{"compound": "(1 0 0) ordered Mg₀.₈Zn₀.₂O surface", "space_group": "C2/m", "system": "film 8.6 angstroms in thickness", "method": "revPBE+U", "remark": "doubtful: it includes the strain energy of another functional's geometry", "specific surface energy [J/m2]": 2.91}
{"compound": "(1 1 1) Au₃Cd surface", "space_group": "Pm-3m", "system": "film 7.3 angstroms in thickness", "method": "DFT (PBE)", "specific surface energy [J/m2]": 0.60}
{"compound": "(11-20) YAlInN₃ surface", "space_group": "P3m1", "system": "film 9.7 angstroms in thickness", "method": "DFT (PBE)", "remark": "doubtful: it includes the strain energy of another functional's geometry", "specific surface energy [J/m2]": 1.63}
{"compound": "W2MoSi6", "space_group": "C222", "system": "(001) surface, 13.3 Å film", "method": "PET-MAD-S 1.6 (machine-learned potential)", "specific surface energy [J/m2]": 1.87}
{"compound": "(1 1 0) L10 iron palladium surface", "system": "film 7.6 angstroms in thickness", "method": "DFT (PBEsol)", "specific surface energy [J/m2]": 2.19}
{"compound": "(1 0 0) ordered W₀.₅Mo₀.₅Si₂ surface", "space_group": "C2/m", "system": "film 15.6 angstroms in thickness", "method": "PET-OMAD-S (machine-learned potential)", "specific surface energy [J/m2]": 2.43}
{"compound": "(11-20) sodium lutetium sulfide surface", "space_group": "R-3m", "system": "film 3.9 angstroms in thickness", "method": "DFT (PBEsol)", "specific surface energy [J/m2]": 0.72}
{"compound": "(1 1 0) CsCl-type LiHg surface", "space_group": "Pm-3m", "system": "film 11.5 angstroms in thickness", "method": "WC", "remark": "doubtful: it includes the strain energy of another functional's geometry", "specific surface energy [J/m2]": 0.66}
{"compound": "(11-20) ordered In₀.₂₅Ga₀.₇₅Sb surface", "space_group": "R3m", "system": "film 4.5 angstroms in thickness", "method": "DFT (LDA)", "remark": "doubtful: it includes the strain energy of another functional's geometry", "specific surface energy [J/m2]": 0.51}
{"compound": "(1 0 0) HfTi₅N₆ surface", "space_group": "C2/m", "system": "film 19.4 angstroms in thickness", "method": "DFT (PBE)", "specific surface energy [J/m2]": 1.54}
{"compound": "(1 0 0) Mo₃B₂ surface", "space_group": "P4/mbm", "system": "film 9.0 angstroms in thickness", "method": "PET-OMAD-S (machine-learned potential)", "specific surface energy [J/m2]": 3.35}
{"compound": "(0 1 0) ordered Hf₀.₈Zr₀.₂N surface", "space_group": "Immm", "system": "film 4.5 angstroms in thickness", "method": "optB88-vdW", "remark": "doubtful: it includes the strain energy of another functional's geometry", "specific surface energy [J/m2]": 1.81}
{"compound": "(11-20) ordered In₀.₅Ga₀.₅As surface", "space_group": "P3m1", "system": "film 6.3 angstroms in thickness", "method": "SevenNet-l3i5 (machine-learned potential)", "specific surface energy [J/m2]": 0.43}
{"compound": "(3 1 1) fcc metallic rhodium surface", "system": "film 9.1 angstroms in thickness", "method": "DFT (PBE)", "remark": "doubtful: it includes the strain energy of another functional's geometry", "specific surface energy [J/m2]": 2.39}
{"compound": "(1 0 0) ordered Hf₀.₅Ti₀.₅O₂ surface", "space_group": "C2/m", "system": "film 10.0 angstroms in thickness", "method": "rev-vdW-DF2", "remark": "doubtful: it includes the strain energy of another functional's geometry", "specific surface energy [J/m2]": 1.33}
{"compound": "(1 0 0) lithium metagermanate surface", "space_group": "Cmc2₁", "system": "film 9.7 angstroms in thickness", "method": "DFT (PBE)", "specific surface energy [J/m2]": 0.54}
{"compound": "(0 1 0) Ti₅CN₄ surface", "space_group": "Immm", "system": "film 4.3 angstroms in thickness", "method": "DFT (PBE)", "specific surface energy [J/m2]": 1.41}
{"compound": "zinc-blende GaP", "space_group": "F-43m", "system": "(110) surface, 11.7 Å film", "method": "PBE+D3(BJ)", "specific surface energy [J/m2]": 1.01, "lab value": "surface energy 0.94 J/m² ((110) face, fracture energy, fracture experiments)"}
{"compound": "(11-20) Hf₂Zr₂CN₃ surface", "space_group": "R3m", "system": "film 6.4 angstroms in thickness", "method": "PET-OMAD-S (machine-learned potential)", "specific surface energy [J/m2]": 3.02}
{"compound": "(1 0 0) barium metatantalate surface", "space_group": "Pbam", "system": "film 12.2 angstroms in thickness", "method": "SevenNet-l3i5 (machine-learned potential)", "specific surface energy [J/m2]": 0.73}
{"compound": "(10-10) TaMoN₂ surface", "space_group": "P-3m1", "system": "film 10.0 angstroms in thickness", "method": "PET-MAD-S 1.6 (machine-learned potential)", "specific surface energy [J/m2]": 1.82}
{"compound": "(10-10) Ni₆AuCu₂Sn₃ surface", "space_group": "P-3m1", "system": "film 3.6 angstroms in thickness", "method": "DFT (PBEsol)", "specific surface energy [J/m2]": 1.66}
{"compound": "(1 0 0) niobium diarsenide surface", "space_group": "C2/m", "system": "film 4.1 angstroms in thickness", "method": "PET-OMat-S+D3(BJ) (machine-learned potential)", "specific surface energy [J/m2]": 1.40}
{"compound": "(0001) dhcp cobalt metal surface", "space_group": "P6₃/mmc", "system": "film 9.9 angstroms in thickness", "method": "MEAM (force field)", "specific surface energy [J/m2]": 2.09, "lab value": "Co (Fm-3m): mean surface energy 1.95 J/m² (solid-vapour, near melting point)"}
{"compound": "(1 0 0) ordered Mg₀.₅Zn₀.₅O surface", "space_group": "Pmn2₁", "system": "film 5.0 angstroms in thickness", "method": "rigid-ion Morse (force field)", "specific surface energy [J/m2]": 1.28}
{"compound": "InGaSb2", "space_group": "Cm", "system": "(010) surface, 11.4 Å film", "method": "DFT (LDA)", "remark": "doubtful: it includes the strain energy of another functional's geometry", "specific surface energy [J/m2]": 0.52}
{"compound": "(11-20) ordered Sc₀.₅In₀.₅N surface", "space_group": "R-3m", "system": "film 8.1 angstroms in thickness", "method": "DFT (PBEsol)", "specific surface energy [J/m2]": 2.23}
{"compound": "(11-20) hexagonal close-packed lutecium surface", "system": "film 10.4 angstroms in thickness", "method": "DFT (r2SCAN)", "specific surface energy [J/m2]": 1.23}
{"compound": "(0 0 1) C49-titanium disilicide surface", "system": "film 3.6 angstroms in thickness", "method": "PET-OMAD-S (machine-learned potential)", "specific surface energy [J/m2]": 1.88}
{"compound": "(0 0 1) indium metal surface", "space_group": "Im-3m", "system": "film 13.3 angstroms in thickness", "method": "SevenNet-0 (machine-learned potential)", "specific surface energy [J/m2]": 0.29, "lab value": "In (I4/mmm): mean surface energy 0.63 J/m² (generally measured just below the melting point)"}
{"compound": "lautite (CuAsS)", "space_group": "Pnma", "system": "(001) surface, 8.0 Å film", "method": "DFT (PBEsol)", "specific surface energy [J/m2]": 1.09}
{"compound": "rock-salt ScSb", "space_group": "Fm-3m", "system": "(001) surface, 8.8 Å film", "method": "DFT (PBE)", "specific surface energy [J/m2]": 0.54}